Compound & Symmetry & Case & Theory & Remark & Result \\
\hline
quartz-type GeO$_{2}$ & - & oxygen divacancy (V$_{\mathrm{O}}$–V$_{\mathrm{O}}$), charge +1, spin 1/2, about C1 symmetry, nucleus: O with 2 Ge at 1.73 to 1.78 Å, 1.78 Å from the atom with the most spin, the lower in isotropic coupling's size of 2 such & DD-PBE0 on HSE06 geometries & this charge is never the stable one & isotropic ¹⁷O hyperfine constant A$_{iso}$ -1.06 MHz; ¹⁷O dipolar hyperfine coupling T (A∥ = a$_{iso}$ + 2T) -15.0 MHz; electric quadrupole interaction constant eQV_zz/h of O-17 -7.29 MHz; Voronoi atomic spin population ρ 0.080 electrons \\
bare W(110) surface & - & reaction HfCp(NMe2)3 → C11H22HfN3* + H* (by C-H scission; HfCp(NMe2)3 = (cyclopentadienyl)tris(dimethylamido)hafnium) at a full inhibitor layer of bis(dimethylamino)dimethylsilane (bound by SiMe2(NMe2)2 → SiC4H12N* + C2H6N*; 1.3 per nm²), 1.48 nm² cell, gas at 10 Pa & transition-state theory on rev-vdW-DF2//r2SCAN+rVV10 & not checked against measurements; assumes that the H is carried off; the inhibitors move aside, over an unknown barrier; with estimated vibrations & common logarithm of the net per-site reaction rate in s⁻¹ at 150 °C, competition from other reactions ignored -16.7; common logarithm of the net per-site reaction rate in s⁻¹ at 250 °C, competition from other reactions ignored -14.9; common logarithm of the net per-site reaction rate in s⁻¹ at 350 °C, competition from other reactions ignored -13.6 \\
reaction Ti(CH3)* → Ti* + CH3* on Al-terminated γ-TiAl(110) & - & - & rev-vdW-DF2 & this method puts whole depositions too far uphill & ΔE$_{rxn}$ (species adsorbed separately) 0.71 eV \\
N_O defect at the head-to-tail 90° (011) domain wall in Pca21 HfO$_{2}$ & - & a twin that exchanges b and c, by the operation (a,c,b), charge -1, defect at (0.25, 0.75, 0.75) of the non-polar parent's cell, 3-fold O site, one defect per 74 Å² of wall, wall moving with oxygen staying in its cation tetrahedron & LDA on r2SCAN+rVV10 geometries & not checked against measurements; the periodic cell distorts the wall's potential step; the wall slides freely from some places; uncorrected for its images' field, which can attract the wall & overall energy barrier for the domain wall to pass the defect, easier direction 0.230 eV; overall DW propagation barrier across the defect site (harder direction) 0.270 eV \\
the (112) twin boundary in monoclinic HfO2 & - & - & HSE & not checked against measurements; a lower structure may exist & grain-boundary energy, γ$_{GB}$ 1.550 J/m2 \\
otherwise H-terminated Si(001)-2×1 & - & band of the symmetric Si-H stretch of SiH2 bonded to Cl and Ge (one mode per cell) at the reacting site after the step SiH2Cl2(g) → SiH2Cl* + Cl* (at the two atoms of one dimer (bare Si and bare Ge)), 2.4 nm² cell & rev-vdW-DF2 & not checked against measurements; the product may have lower forms & infrared intensity per cell for polarization perpendicular to the surface 0.4 km/mol \\
hexagonal La$_{2}$O$_{3}$ & - & interstitial Ni, in the lowest form on its migration path & r²SCAN & not checked against measurements & algebraically smallest eigenvalue of P$_{ij}$, the elastic dipole tensor, in the 0 charge state (positive if the crystal expands) 11.5 eV; intermediate eigenvalue of the elastic dipole tensor in charge state 0 (positive for lattice expansion) 14.9 eV; largest eigenvalue of the defect force-dipole tensor at charge 0 (positive when the defect expands the lattice) 20.0 eV \\
the aqueous cleavage of the Si-H bond of SiH(SiH3)2-H (a cluster model of silicon) by two HF & - & 3 further explicit waters, etchant at 1 mol/L, its parts already together, associative path & ωB97M-V/C-PCM//B3LYP-D4 & this method missed its lab check; in ωB97M-V/SMD it lies below a neighboring minimum, so is no barrier from that side & ΔG(separated reactants → TS2) for Si–H bond cleavage with transfer of H at 25 °C 100.7 kJ/mol \\
w-CoO(0001) with a bridging OH density of 5.7 × 10¹⁴ cm⁻² (Co native oxide model) & - & reaction [C2H3O2]* + HfCl4 → Cl* + [C2H3O2]HfCl3* at a full inhibitor layer of acetic acid (bound by AcOH + OH* → C2H3O2* + H2O; 5.7 per nm²), 1.40 nm² cell, gas at 10 Pa & transition-state theory on rev-vdW-DF2//r2SCAN+rVV10 & not checked against measurements; a higher saddle may lie on the way; an unconfirmed saddle; in the adsorbed product the ligand only bridges to the surface; this method nearly closes the oxide's gap; with estimated vibrations & decadic logarithm of the reverse reaction rate constant, k in s⁻¹, at 250 °C 0.1 \\
gas-phase reaction AlH(CH3)Cl → AlH(CH3) + Cl & - & - & a collision-limit estimate on r2SCAN-D4//PBE0-D3(BJ) with Lindemann falloff & not checked against measurements & log10(k$_{max}$ / s⁻¹) at 300 °C in 100 Pa N$_{2}$, with k$_{max}$ an upper bound on the rate constant -29.1 \\
PSG with a 1:8 P:Si atomic ratio (modeled as Si$_{32}$P$_{4}$O$_{74}$) & - & reaction P=O + H2O → P(OH)-OH of one molecule with one P=O bond, at one 1.45 Å bond picked for a low transition state and for a low product, with the attacked P bonded to 4 O, and the double bond's O to 1 P, at the transition state & r2SCAN+rVV10 & the glass is a bond-switching model & partial charge of the attacked phosphorus from Bader analysis 3.72 e; Bader net atomic charge q(O) of the double-bond oxygen -1.40 e; atoms-in-molecules (AIM) net charge of the molecule's oxygen -1.32 e; Bader charge on the transferred H atom 0.64 e \\
sinoite (Si$_{2}$ON$_{2}$) & - & interstitial Ti & r²SCAN & the guest may have taken a host atom's site & titanium Bader net charge at a total defect charge of -2 1.73 e \\
OH⁻ attack on SiH$_{3}$-H in water leading to Si–H cleavage & - & 3 further explicit waters, etchant at 1 mol/L, associative path & ωB97M-V/SMD//B3LYP-D4 & this method missed its lab check & product-complex free energy at 25 °C, referenced to the free reactants -68.7 kJ/mol \\
B at the Ir(111)/3C-SiC(111) coincidence interface with Si-terminated SiC & - & one solute atom per 0.77 nm², matched at 4:3 surface cells, rotated by 30°, SiC strained by 1.9% and 1.9% & RPBE & the same calculation in r2SCAN missed its lab check; an idealized interface, with no sites tried inside the SiC; the conductor would break within itself first & solute-induced change in the work of separation per solute atom in the Rice-Wang model, solute on the Ir side after fracture (negative = embrittling) -0.09 eV \\
a-InGaZnO$_{4}$ obtained at a quenching rate of 270 K ps⁻¹ & - & H atom (of a hydroxyl; nearest O at 1.022 and 1.55 Å; its O has Ga at 1.87 Å (which has 4 O), In at 2.14 Å (6 O)) at interstitial H (charge +1; as a hydroxyl; nearest metals Ga at 2.3 Å, Zn at 2.5 Å, Zn at 2.7 Å, In at 2.8 Å and In at 3.5 Å) & r²SCAN & such values missed their lab check, which had only other elements; a learned potential made the glass; includes a lasting rearrangement of the glass & ²H NMR quadrupolar coupling parameter C_Q 0.148 MHz; asymmetry parameter of the nuclear quadrupole interaction 0.13 \\
Al$_{3}$Ni$_{2}$ & P$\bar{3}$m1, #164 & Al-site vacancy & r²SCAN & this method missed its lab check on diffusion in compounds & migration barrier in the basal plane 0.71 eV; activation energy for diffusion in the basal plane (formation + migration), stoichiometric crystal at 300 °C 3.74 eV; activation energy for basal migration, measured from the lowest-lying metastable configuration on the path 0.66 eV; migration barrier along c 1.03 eV; Q∥c (formation plus migration), stoichiometric crystal at 300 °C 4.06 eV \\